r²SCAN+rVV10 run on single Ru atom adsorbed on clean TiN(100) (remark: this method missed its lab check on metal adatoms; the program warned about an electronic state) finished: atomic adsorption energy with respect to the isolated atom (negative means binding) = -3.645 eV
ωB97M-V/C-PCM//B3LYP-D4 run on aqueous Si-N acid hydrolysis of Si(NH2)3-NHSiH3 (SiN cluster model) with H3O⁺, 3 extra explicit H2O, [etchant] = 1 M, associative pathway (remark: this method missed its lab check; the change with temperature is unreliable; probably overstates the barrier, as another protonated group would leave first; another path, with a much lower barrier, may be taken instead; ωB97M-V's Si-N barriers are far below those from measured etch rates) finished: log10 of the per-bond transition state theory rate in s⁻¹ at 80 °C in 1 M etchant = 3.4, log10 of the per-bond transition state theory rate in s⁻¹ at 160 °C in 1 M etchant = 5.0